formula & space group & case & functional & remark & result \\
\hline
corundum (aluminum oxide) & - & N$_\text{i}$ defect, under the most favourable growth conditions for the dopant, Δμ_N = -1.03 eV relative to the elemental phase & r²SCAN with HSE06 band edges & a lower state may be missing; an unsure finite-size correction; not checked against measurements & E$_{f}$(q = +3, E$_{F}$ = E$_{VBM}$) 1.31 eV \\
hexagonal lanthana & - & Al$_\text{i}$ defect, under the most favourable growth conditions for the dopant, Δμ_Al = -0.43 eV relative to the elemental phase & r²SCAN with HSE06 band edges & a lower state may be missing; not checked against measurements & E$_{f}$(q = +3, E$_{F}$ = E$_{VBM}$) -7.92 eV; E$_{f}$(q = +1, E$_{F}$ = E$_{VBM}$) 0.27 eV; E$_{form}$ (E$_{F}$ at midgap) 0.00 eV \\
monoclinic ZrO2 & P21/c & Rh on Zr's site, in the growth that favours it most, with chemical potentials relative to the elements of -0.32 eV for Rh and -8.68 eV for Zr & r²SCAN with HSE06 band edges & not checked against measurements & E$_{f}$(q = -3, E$_{F}$ = E$_{VBM}$) 11.75 eV; E$_{form}$ (E$_{F}$ at midgap) 1.14 eV \\
indium(III) antimonide (InSb) & - & P$_\text{Sb}$ defect, best-case growth conditions for incorporation, μ_P = -0.7 eV and μ_Sb = -0.41 eV with the elemental standard states as zero & r²SCAN+rVV10 with HSE06 band edges & an unsure finite-size correction; the defect may not keep this charge in a larger cell; not checked against measurements & E$_{f}$(q = -1, E$_{F}$ = E$_{VBM}$) 1.63 eV \\
tetragonal PTO & P4mm & Cu$_\text{Ti}$ defect, best-case growth conditions for incorporation, μ_Cu = -0.47 eV and μ_Ti = -8.05 eV with the elemental standard states as zero & r²SCAN with HSE06 band edges & not checked against measurements & E$_{f}$(q = -1, E$_{F}$ = E$_{VBM}$) 2.59 eV; E$_{f}$(q = -2, E$_{F}$ = E$_{VBM}$) 3.28 eV; E$_{f}$(q = -3, E$_{F}$ = E$_{VBM}$) 5.36 eV; E$_{form}$ (E$_{F}$ at midgap) 0.22 eV \\
α-GeTe & R3m & interstitial Ar, in the growth that favours it most, with chemical potentials relative to the elements of 0 eV for Ar & r²SCAN+rVV10 with HSE06 band edges & a lower state may be missing; the guest may have taken a host atom's site; not checked against measurements & E$_{f}$(q = 0, E$_{F}$ = E$_{VBM}$) 2.78 eV; E$_{f}$(q = -2, E$_{F}$ = E$_{VBM}$) 3.68 eV; E$_{form}$ (E$_{F}$ at midgap) 2.78 eV \\
germanium (Ge) & - & Ag$_\text{i}$ defect, under the most favourable growth conditions for the dopant, Δμ_Ag = 0 eV relative to the elemental phase & r²SCAN with HSE06 band edges + a hydrogenic model with r²SCAN's band mass & an unsure finite-size correction; a lower state may be missing; not checked against measurements & E$_{f}$(q = 0, E$_{F}$ = E$_{VBM}$) 2.82 eV \\
orthorhombic Sb2Se3 & Pnma & Si on Sb's site, on the 4c site with 5 Se neighbours at a mean 2.84 Å, in the growth that favours it most, with chemical potentials relative to the elements of -0.54 eV for Si and 0 eV for Sb & r²SCAN+rVV10 with HSE06 band edges & not checked against measurements & E$_{f}$(q = -1, E$_{F}$ = E$_{VBM}$) 2.17 eV \\
sinoite (disilicon dinitride oxide) & - & Ti$_\text{i}$ defect, under the most favourable growth conditions for the dopant, Δμ_Ti = -1.62 eV relative to the elemental phase & r²SCAN with HSE06 band edges & a lower state may be missing; not checked against measurements & E$_{f}$(q = +1, E$_{F}$ = E$_{VBM}$) 1.01 eV; E$_{f}$(q = 0, E$_{F}$ = E$_{VBM}$) 5.77 eV; E$_{f}$(q = -1, E$_{F}$ = E$_{VBM}$) 10.44 eV \\
Ta3N5 & Cmcm & W on Ta's site, on the 8f site with 6 N neighbours at a mean 2.09 Å, with chemical potentials relative to the elements of 0 eV for W and -1.68 eV for Ta & r²SCAN with HSE06 band edges & the defect may not keep this charge in a larger cell; not checked against measurements & E$_{f}$(q = -3, E$_{F}$ = E$_{VBM}$) 8.78 eV \\
gallium antimonide (GaSb) & - & B$_\text{i}$ defect, under the most favourable growth conditions for the dopant, Δμ_B = 0 eV relative to the elemental phase & r²SCAN+rVV10 with HSE06 band edges & an unsure finite-size correction; a lower state may be missing; the guest may have taken a host atom's site; not checked against measurements & E$_{f}$(q = +1, E$_{F}$ = E$_{VBM}$) 3.27 eV; E$_{form}$ (E$_{F}$ at midgap) 3.71 eV \\
zinc-blende Ge$_{0.5}$Si$_{0.5}$ & - & Na$_\text{Ge}$ defect, best-case growth conditions for incorporation, μ_Na = -0.42 eV and μ_Ge = 0 eV with the elemental standard states as zero & r²SCAN with HSE06 band edges & not converged with the cell's size; not checked against measurements & E$_{f}$(q = -1, E$_{F}$ = E$_{VBM}$) 5.00 eV; E$_{f}$(q = -2, E$_{F}$ = E$_{VBM}$) 5.79 eV; E$_{f}$(q = -3, E$_{F}$ = E$_{VBM}$) 7.00 eV; E$_{form}$ (E$_{F}$ at midgap) 4.46 eV \\
calcium fluoride (CaF$_{2}$) & Fm$\bar{3}$m & Mg$_\text{i}$ defect, under the most favourable growth conditions for the dopant, Δμ_Mg = 0 eV relative to the elemental phase & r²SCAN with HSE06 band edges & a lower state may be missing; the guest may have taken a host atom's site; not checked against measurements & E$_{f}$(q = 0, E$_{F}$ = E$_{VBM}$) 5.62 eV \\
anatase titania & - & Ru$_\text{Ti}$ defect, chemical potentials referenced to the elemental phases & DFT-HSE06 & a hybrid suits this metal reservoir poorly; not checked against measurements & E$_{f}$(q = 0, E$_{F}$ = E$_{VBM}$) 7.28 eV; E$_{f}$(q = -1, E$_{F}$ = E$_{VBM}$) 10.32 eV; E$_{f}$(q = -2, E$_{F}$ = E$_{VBM}$) 14.00 eV \\
α-beryllia & - & Ni$_\text{i}$ defect, chemical potentials referenced to the elemental phases & DFT-HSE06 & a lower state may be missing; a hybrid suits this metal reservoir poorly; not checked against measurements & E$_{f}$(q = -2, E$_{F}$ = E$_{VBM}$) 24.50 eV \\
gallium(III) arsenide (GaAs) & - & Pb$_\text{Ga}$ defect, best-case growth conditions for incorporation, μ_Pb = -0.18 eV and μ_Ga = -0.9 eV with the elemental standard states as zero & r²SCAN with HSE06 band edges & not checked against measurements & E$_{f}$(q = +1, E$_{F}$ = E$_{VBM}$) 0.29 eV; E$_{f}$(q = 0, E$_{F}$ = E$_{VBM}$) 1.50 eV; E$_{f}$(q = -1, E$_{F}$ = E$_{VBM}$) 3.04 eV; E$_{form}$ (E$_{F}$ at midgap) 0.97 eV \\
aluminum nitride (AlN) & - & Re$_\text{Al}$ defect, chemical potentials referenced to the elemental phases & DFT-HSE06 & a hybrid suits this metal reservoir poorly; not checked against measurements & E$_{f}$(q = 0, E$_{F}$ = E$_{VBM}$) 6.96 eV; E$_{f}$(q = -1, E$_{F}$ = E$_{VBM}$) 11.30 eV; E$_{f}$(q = -2, E$_{F}$ = E$_{VBM}$) 16.30 eV \\
ordered Sc$_{0.125}$Al$_{0.875}$N & Cm & Cr$_\text{Sc}$ defect, alloy with ordered site occupancies, growth conditions best suited to forming the defect, μ_Cr − μ_Cr(elemental) = 0 eV, μ_Sc − μ_Sc(elemental) = -2.56 eV & r²SCAN with HSE06 band edges & the host itself is unstable; the chemical potentials are unsure; not checked against measurements & E$_{f}$(q = +2, E$_{F}$ = E$_{VBM}$) -3.59 eV; E$_{f}$(q = +1, E$_{F}$ = E$_{VBM}$) -2.69 eV; E$_{f}$(q = 0, E$_{F}$ = E$_{VBM}$) 0.48 eV; E$_{f}$(q = -1, E$_{F}$ = E$_{VBM}$) 4.61 eV; E$_{f}$(q = -2, E$_{F}$ = E$_{VBM}$) 9.77 eV; E$_{form}$ (E$_{F}$ at midgap) -0.02 eV \\
LiNbO3-type lithium tantalate & - & La$_\text{Ta}$ defect, best-case growth conditions for incorporation, μ_La = -8.2 eV and μ_Ta = -8.51 eV with the elemental standard states as zero & r²SCAN with HSE06 band edges & not converged with the cell's size; not checked against measurements & E$_{f}$(q = +3, E$_{F}$ = E$_{VBM}$) 1.44 eV; E$_{f}$(q = +2, E$_{F}$ = E$_{VBM}$) 2.45 eV; E$_{f}$(q = +1, E$_{F}$ = E$_{VBM}$) 4.11 eV; E$_{f}$(q = 0, E$_{F}$ = E$_{VBM}$) 5.35 eV; E$_{f}$(q = -2, E$_{F}$ = E$_{VBM}$) 8.05 eV; E$_{form}$ (E$_{F}$ at midgap) 2.61 eV \\
2H-tungsten diselenide & - & O$_\text{Se}$ defect, best-case growth conditions for incorporation, μ_O = -3.22 eV and μ_Se = -0.92 eV with the elemental standard states as zero & r²SCAN+rVV10 with HSE06 band edges & not checked against measurements & E$_{f}$(q = 0, E$_{F}$ = E$_{VBM}$) 0.71 eV; E$_{form}$ (E$_{F}$ at midgap) 0.71 eV \\
2H-molybdenum ditelluride & - & C$_\text{Te}$ defect, best-case growth conditions for incorporation, μ_C = 0 eV and μ_Te = -0.27 eV with the elemental standard states as zero & r²SCAN+rVV10 with HSE06 band edges & not checked against measurements & E$_{f}$(q = 0, E$_{F}$ = E$_{VBM}$) 2.34 eV; E$_{f}$(q = -1, E$_{F}$ = E$_{VBM}$) 3.32 eV; E$_{form}$ (E$_{F}$ at midgap) 2.34 eV \\
zinc-blende ZnSe & F-43m & Ag on Zn's site, in the growth that favours it most, with chemical potentials relative to the elements of -0.18 eV for Ag and -1.66 eV for Zn & r²SCAN with HSE06 band edges & not checked against measurements & E$_{f}$(q = -1, E$_{F}$ = E$_{VBM}$) 1.52 eV; E$_{form}$ (E$_{F}$ at midgap) 0.31 eV \\
carbon (C) & Fd$\bar{3}$m & Br$_\text{C}$ defect, best-case growth conditions for incorporation, μ_Br = -1.08 eV and μ_C = 0.12 eV with the elemental standard states as zero & r²SCAN with HSE06 band edges & not converged with the cell's size; an unsure finite-size correction; not checked against measurements & E$_{f}$(q = +3, E$_{F}$ = E$_{VBM}$) 14.97 eV; E$_{f}$(q = +2, E$_{F}$ = E$_{VBM}$) 15.35 eV \\
zircon-type ZrSiO$_{4}$ & - & In$_\text{Zr}$ defect, best-case growth conditions for incorporation, μ_In = -2.98 eV and μ_Zr = -9.17 eV with the elemental standard states as zero & r²SCAN with HSE06 band edges + a polaron self-interaction correction & not checked against measurements & E$_{f}$(q = 0, E$_{F}$ = E$_{VBM}$) 2.52 eV \\
trigonal yttrium oxyfluoride & - & B$_\text{i}$ defect, under the most favourable growth conditions for the dopant, Δμ_B = -0.1 eV relative to the elemental phase & r²SCAN with HSE06 band edges & a lower state may be missing; an unsure finite-size correction; not checked against measurements & E$_{f}$(q = +3, E$_{F}$ = E$_{VBM}$) -7.86 eV; E$_{form}$ (E$_{F}$ at midgap) 2.10 eV \\
ferroelectric orthorhombic hafnia & - & Cu$_\text{Hf}$ defect, best-case growth conditions for incorporation, μ_Cu = -0.47 eV and μ_Hf = -9.15 eV with the elemental standard states as zero & r²SCAN with HSE06 band edges & not checked against measurements & E$_{f}$(q = +4, E$_{F}$ = E$_{VBM}$) 0.64 eV; E$_{f}$(q = +3, E$_{F}$ = E$_{VBM}$) 1.11 eV; E$_{f}$(q = +2, E$_{F}$ = E$_{VBM}$) 1.87 eV; E$_{f}$(q = +1, E$_{F}$ = E$_{VBM}$) 2.44 eV; E$_{f}$(q = 0, E$_{F}$ = E$_{VBM}$) 3.58 eV; E$_{f}$(q = -1, E$_{F}$ = E$_{VBM}$) 4.49 eV \\
ordered PbZr$_{0.5}$Ti$_{0.5}$O$_{3}$ & R3m & W$_\text{Zr}$ defect, best-case growth conditions for incorporation, μ_W = -2.56 eV and μ_Zr = -6.26 eV with the elemental standard states as zero & r²SCAN with HSE06 band edges & not checked against measurements & E$_{f}$(q = +2, E$_{F}$ = E$_{VBM}$) -4.50 eV; E$_{f}$(q = +1, E$_{F}$ = E$_{VBM}$) -1.55 eV; E$_{f}$(q = 0, E$_{F}$ = E$_{VBM}$) 1.56 eV; E$_{form}$ (E$_{F}$ at midgap) -0.63 eV \\
zinc-blende aluminium phosphide & F$\bar{4}$3m & Si$_\text{Al}$ defect, best-case growth conditions for incorporation, μ_Si = -0.25 eV and μ_Al = -1.38 eV with the elemental standard states as zero & r²SCAN with HSE06 band edges & not checked against measurements & E$_{f}$(q = +1, E$_{F}$ = E$_{VBM}$) -1.25 eV; E$_{form}$ (E$_{F}$ at midgap) -0.11 eV \\
diamond cubic Si & Fd-3m & Ga on Si's site, in the growth that favours it most, with chemical potentials relative to the elements of 0 eV for Ga and 0 eV for Si & r²SCAN with HSE06 band edges & not checked against measurements & E$_{f}$(q = 0, E$_{F}$ = E$_{VBM}$) 0.98 eV; E$_{f}$(q = -1, E$_{F}$ = E$_{VBM}$) 1.12 eV; E$_{form}$ (E$_{F}$ at midgap) 0.55 eV \\
CuAu-ordered GaAlAs2 & P-4m2 & Sb on Ga's site, an ordered alloy, in the growth that favours it most, with chemical potentials relative to the elements of 0 eV for Sb and -0.9 eV for Ga & r²SCAN with HSE06 band edges & not checked against measurements & E$_{f}$(q = +2, E$_{F}$ = E$_{VBM}$) -0.09 eV; E$_{f}$(q = +1, E$_{F}$ = E$_{VBM}$) 0.64 eV; E$_{f}$(q = 0, E$_{F}$ = E$_{VBM}$) 1.80 eV; E$_{f}$(q = -1, E$_{F}$ = E$_{VBM}$) 3.74 eV; E$_{f}$(q = -2, E$_{F}$ = E$_{VBM}$) 5.89 eV; E$_{f}$(q = -3, E$_{F}$ = E$_{VBM}$) 8.33 eV \\
indium gallium zinc oxide (ZnInGaO$_{4}$) & R3m & Nb$_\text{Ga}$ defect, best-case growth conditions for incorporation, μ_Nb = -2.75 eV and μ_Ga = -0.8 eV with the elemental standard states as zero & r²SCAN with HSE06 band edges + a polaron self-interaction correction & not checked against measurements & E$_{f}$(q = +1, E$_{F}$ = E$_{VBM}$) -1.53 eV \\
ZnTe & F-43m & interstitial Cr, with the pure elements as reservoirs & DFT-HSE06 & a lower state may be missing; the guest may have taken a host atom's site; a hybrid suits this metal reservoir poorly; not checked against measurements & E$_{f}$(q = 0, E$_{F}$ = E$_{VBM}$) 2.06 eV \\